Calculated properties

aqueous cleavage of the Si-O bond of Si(CH2NH2)(OH)2-OSiH3 (a cluster model of a low-k film or a silane's monolayer) by water (helped by H3PO4), 3 further explicit waters, etchant at 1 mol/L, associative path by r2SCAN-D4/SMD//B3LYP-D4 (remark: this method missed its lab check) => Gibbs energy change ΔG for forming the prereaction complex from the separated reactants at 25 °C -55.6 kJ/mol, ΔG‡(TS1) vs. separated reactants (Si–O formation, 25 °C) -14.8 kJ/mol, Gibbs free energy of the first intermediate (adduct) relative to the separated reactants at 25 °C -17.8 kJ/mol, Gibbs free energy change from the isolated reactants to the second transition state (hydrogen transfer) at 25 °C -10.3 kJ/mol, ΔG of the second intermediate vs. separated reactants (adduct, 25 °C) -11.2 kJ/mol, relative Gibbs energy of TS3 (Si-O scission and H transfer, 25 °C, separated reactants = 0) -6.1 kJ/mol
the aqueous cleavage of the Nb-O bond of NbO(OH)2-ONbO(OH)2 (a cluster model of Nb2O5) by H3PO4, 3 further explicit waters, etchant at 1 mol/L, a path on which the metal first binds the new group by LC-ωPBE-D3(BJ)/SMD//B3LYP-D4 (remark: this method missed its lab check; includes the metal's uptake of water; the metal may hold too few waters; forms with a further bridge, which can be much lower, were left out) => Gibbs energy change ΔG for forming the prereaction complex from the separated reactants at 25 °C 7.3 kJ/mol, ΔG‡(TS1) vs. separated reactants (Nb–O formation, 25 °C) 12.2 kJ/mol, Gibbs free energy of the first intermediate (bond intact, new non-water ligand on the metal) relative to the separated reactants at 25 °C -7.6 kJ/mol, ΔG(separated reactants → Int2) at 25 °C, with the bond still intact and a new ligand other than water on the metal -49.8 kJ/mol, ΔG‡ of TS3 (step with 2 H transfers) with respect to the separated reactants at 25 °C -29.9 kJ/mol, Gibbs free energy at 25 °C of the 3rd intermediate (bond uncleaved, newly coordinated non-aqua ligand on the metal) minus that of the isolated reactants -31.1 kJ/mol
the aqueous cleavage of the Si-Cl bond of Si(OSiH3)2(OH)-Cl (a cluster model of SiO2 with leftover Cl) by OH⁻, 3 further explicit waters, etchant at 1 mol/L, direct path with no adduct by ωB97M-V/C-PCM//B3LYP-D4 (remark: this method missed its lab check) => Gibbs energy change ΔG for forming the prereaction complex from the separated reactants at 25 °C -33.1 kJ/mol, ΔG(25 °C) for separated reactants → TS (Si–Cl cleavage with Si–O formation and 3 H transfers) 9.6 kJ/mol, free energy of the product complex with respect to the isolated reactants at 25 °C -129.3 kJ/mol
aqueous cleavage of the B-O bond of B(OH)2-OSi(OH)3 (a cluster model of borosilicate glass) by HF with HCl, 3 further explicit waters, etchant at 1 mol/L, its parts already together, associative path by ωB97M-V/SMD//B3LYP-D4 (remark: this method missed its lab check) => Gibbs energy change ΔG for forming the prereaction complex from the separated reactants at 25 °C 23.8 kJ/mol, ΔG at 25 °C from the separated reactants to the first transition state (B–F bond formation with hydrogen transfer) 35.6 kJ/mol, Gibbs free energy of the first intermediate (adduct) relative to the separated reactants at 25 °C 24.2 kJ/mol, ΔG of the second intermediate vs. separated reactants (adduct, 25 °C) 22.4 kJ/mol, ΔG‡ for B-O bond cleavage via TS3 measured from the separated reactants at 25 °C 26.9 kJ/mol, free energy of the product complex with respect to the isolated reactants at 25 °C 10.5 kJ/mol
the aqueous cleavage of the Si-O bond of Si(OH)F2-OSi(OH)3 (a cluster model of SiO2) by HF2⁻ with NH4⁺, 3 further explicit waters, etchant at 1 mol/L, its parts already together, associative path by r2SCAN-D4/SMD//B3LYP-D4 (remark: this method missed its lab check) => Gibbs energy change ΔG for forming the prereaction complex from the separated reactants at 25 °C -4.7 kJ/mol, ΔG‡(TS1) vs. separated reactants (Si–F formation, 25 °C) 10.7 kJ/mol, Gibbs free energy of the first intermediate (adduct) relative to the separated reactants at 25 °C -13.6 kJ/mol, relative Gibbs energy of TS2 (Si-F formation and H transfer, 25 °C, separated reactants = 0) 19.2 kJ/mol, ΔG of the second intermediate vs. separated reactants (adduct, 25 °C) 3.3 kJ/mol, relative Gibbs energy of intermediate 3 (adduct, 25 °C, separated reactants = 0) -6.1 kJ/mol
the aqueous cleavage of the Si-Si bond of Si(SiH3)(OH)2-SiH3 (a cluster model of silicon) by HF with acetic acid, 3 further explicit waters, etchant at 1 mol/L, its parts already together, associative path by ωB97M-V/SMD//B3LYP-D4 (remark: this method missed its lab check) => Gibbs energy change ΔG for forming the prereaction complex from the separated reactants at 25 °C 16.3 kJ/mol, ΔG‡(TS1) vs. separated reactants (Si–F formation, 25 °C) 44.0 kJ/mol, free energy of the adduct intermediate relative to the isolated reactants at 25 °C 36.6 kJ/mol, free energy of the second transition state (Si–Si bond breaking, 2 hydrogen transfers) with respect to the isolated reactants at 25 °C 66.8 kJ/mol, free energy of the product complex with respect to the isolated reactants at 25 °C -122.0 kJ/mol
the aqueous cleavage of the Ga-N bond of Ga(OH)2(H2O)-NHGa(OH)2(H2O) (a cluster model of GaN) by acetic acid, 3 further explicit waters, etchant at 1 mol/L, a path on which the metal first binds the new group by PBE0-D3(BJ)/SMD//B3LYP-D4 (remark: this method missed its lab check; includes the metal's uptake of water; the metal may hold too few waters; forms with a further bridge, which can be much lower, were left out) => Gibbs energy change ΔG for forming the prereaction complex from the separated reactants at 25 °C -13.2 kJ/mol, ΔG at 25 °C from the separated reactants to the first transition state (Ga–O bond formation with hydrogen transfer) 7.4 kJ/mol, ΔG(separated reactants → intermediate) at 25 °C, with the bond still intact and a new ligand other than water on the metal -11.1 kJ/mol, Gibbs free energy change ΔG on going from the separated reactants to the second TS (Ga–N scission) at 25 °C 30.6 kJ/mol, free energy of the product complex with respect to the isolated reactants at 25 °C -35.5 kJ/mol
aqueous oxidation of the Si-H bond of Si(NH2)3-H (a cluster model of hydrogen-rich nitride or polysilazane) by H2O2, 3 further explicit waters, etchant at 1 mol/L, multistep oxidation by LC-ωPBE-D3(BJ)/SMD//B3LYP-D4 (remark: this method missed its lab check) => Gibbs energy change ΔG for forming the prereaction complex from the separated reactants at 25 °C 11.8 kJ/mol, Gibbs free energy of the first intermediate (adduct) relative to the separated reactants at 25 °C -12.9 kJ/mol, Gibbs free energy change from the isolated reactants to the second transition state (hydrogen transfer) at 25 °C 1.2 kJ/mol, ΔG of the second intermediate vs. separated reactants (adduct, 25 °C) -4.4 kJ/mol, Gibbs free energy of TS3 (Si-O bond formation) relative to the separated reactants at 25 °C 51.9 kJ/mol, relative Gibbs energy of intermediate 3 (adduct, 25 °C, separated reactants = 0) 46.2 kJ/mol
the aqueous oxidation of the Si-Si bond of SiH2(SiH3)-SiH3 (a cluster model of silicon) by H2O2 with H3O⁺, 3 further explicit waters, etchant at 1 mol/L, its parts already together, one-step oxidation by ωB97M-V/C-PCM//B3LYP-D4 (remark: this method missed its lab check) => Gibbs energy change ΔG for forming the prereaction complex from the separated reactants at 25 °C 30.0 kJ/mol, free energy of the product complex with respect to the isolated reactants at 25 °C -479.6 kJ/mol
aqueous cleavage of the Si-O bond of SiF3-OAs(OH)2 (a cluster model of arsenic-doped oxide) by HF with H3O⁺, 3 further explicit waters, etchant at 1 mol/L, its parts already together, associative path by PBE0-D3(BJ)/SMD//B3LYP-D4 (remark: this method missed its lab check) => Gibbs energy change ΔG for forming the prereaction complex from the separated reactants at 25 °C 18.3 kJ/mol, ΔG at 25 °C from the separated reactants to the first transition state (Si–F bond formation with hydrogen transfer) 32.9 kJ/mol, Gibbs free energy of the first intermediate (adduct) relative to the separated reactants at 25 °C 8.8 kJ/mol, TS2 free energy vs. free reactants (2 H transfers, 25 °C) 20.0 kJ/mol, ΔG of the second intermediate vs. separated reactants (adduct, 25 °C) 18.7 kJ/mol, Gibbs free energy of TS3 (Si-O bond formation) relative to the separated reactants at 25 °C 33.3 kJ/mol
nucleophilic cleavage by F⁻ of the Si–N bond in the SiH(OH)₂-NHSiH₃ cluster model of Si3N4 in aqueous media, 3 further explicit waters, etchant at 1 mol/L, associative path by LC-ωPBE-D3(BJ)/SMD//B3LYP-D4 (remark: this method missed its lab check) => Gibbs energy change ΔG for forming the prereaction complex from the separated reactants at 25 °C 25.0 kJ/mol, ΔG‡(TS1) vs. separated reactants (Si–F formation, 25 °C) 41.5 kJ/mol, Gibbs free energy of the first intermediate (adduct) relative to the separated reactants at 25 °C 37.5 kJ/mol, Gibbs free energy change from the isolated reactants to the second transition state (hydrogen transfer) at 25 °C 67.2 kJ/mol, ΔG of the second intermediate vs. separated reactants (adduct, 25 °C) 57.3 kJ/mol, free energy of the product complex with respect to the isolated reactants at 25 °C 10.9 kJ/mol
aluminum silicate wet-etch step in which aqueous OH⁻ cleaves the Al–O bond of the model cluster [Al(OH)₃-OSi(OH)₃]⁻, 3 further explicit waters, etchant at 1 mol/L, hydrolysis by LC-ωPBE-D3(BJ)/SMD//B3LYP-D4 (remark: this method missed its lab check; continuum solvation is poor at so high a charge; includes the metal's uptake of water; the metal may hold too few waters; forms with a further bridge, which can be much lower, were left out) => Gibbs energy change ΔG for forming the prereaction complex from the separated reactants at 25 °C 3.9 kJ/mol, ΔG(separated reactants → TS) at 25 °C for Al–O rupture 43.8 kJ/mol, free energy of the product complex with respect to the isolated reactants at 25 °C 24.1 kJ/mol
breaking of the Si–O bond in the SiO₂ model compound Si(OH)F₂-OSiH₃ by the HO₂⁻ ion (its O–O bond remaining unbroken) under aqueous conditions, 3 further explicit waters, etchant at 1 mol/L, associative path by DLPNO-CCSD(T)/CBS//B3LYP-D4 plus ωB97M-V/SMD solvation (remark: this method missed its lab check) => Gibbs energy change ΔG for forming the prereaction complex from the separated reactants at 25 °C -36.3 kJ/mol, ΔG‡(TS1) vs. separated reactants (Si–O formation, 25 °C) 13.1 kJ/mol, Gibbs free energy of the first intermediate (adduct) relative to the separated reactants at 25 °C -31.0 kJ/mol, ΔG_TS2 relative to the free reactants (Si-O bond forming, T = 25 °C) 2.4 kJ/mol, ΔG of the second intermediate vs. separated reactants (adduct, 25 °C) 3.3 kJ/mol, ΔG‡ of TS3 (step with 2 H transfers) with respect to the separated reactants at 25 °C 48.6 kJ/mol
the aqueous oxidation of the Si-H bond of Si(GeH3)F2-H (a cluster model of SiGe) by H2O2, 3 further explicit waters, etchant at 1 mol/L, multistep oxidation by PBE0-D3(BJ)/SMD//B3LYP-D4 (remark: this method missed its lab check) => Gibbs energy change ΔG for forming the prereaction complex from the separated reactants at 25 °C 28.6 kJ/mol, ΔG at 25 °C from the separated reactants to the first transition state (Si–O bond formation with hydrogen transfer) 34.9 kJ/mol, free energy of the adduct intermediate relative to the isolated reactants at 25 °C 31.7 kJ/mol, ΔG(TS2) vs. separated reactants (O–H formation, Si–H and O–O scission, H transfer, 25 °C) 70.9 kJ/mol, free energy of the product complex with respect to the isolated reactants at 25 °C -437.5 kJ/mol
aqueous-phase scission of the germanium–sulfur bond in GeH₂(OH)-SGeH₃ (a molecular model for GeS₂) by HBr, 3 further explicit waters, etchant at 1 mol/L, its parts already together, direct path with no adduct by ωB97M-V/SMD//B3LYP-D4 (remark: this method missed its lab check) => Gibbs energy change ΔG for forming the prereaction complex from the separated reactants at 25 °C 12.4 kJ/mol, Gibbs free energy of the transition state (Ge–Br formation, Ge–S cleavage and H transfer) relative to the separated reactants at 25 °C 73.6 kJ/mol, free energy of the product complex with respect to the isolated reactants at 25 °C 34.1 kJ/mol
the aqueous cleavage of the Si-N bond of Si(CH3)(OH)2-NHSiH3 (a cluster model of SiCN) by water, 3 further explicit waters, in pure water, associative path by LC-ωPBE-D3(BJ)/SMD//B3LYP-D4 (remark: this method missed its lab check) => Gibbs energy change ΔG for forming the prereaction complex from the separated reactants at 25 °C 19.4 kJ/mol, free energy of the adduct intermediate relative to the isolated reactants at 25 °C 97.1 kJ/mol, free energy of the product complex with respect to the isolated reactants at 25 °C -14.8 kJ/mol